Simulation summary

Calculations on LuAlLa2O6 (space group Pm, no. 6) with PBE (remark: doubtful) yield a directionally averaged hole effective mass (harmonic mean) of 2.646 mₑ.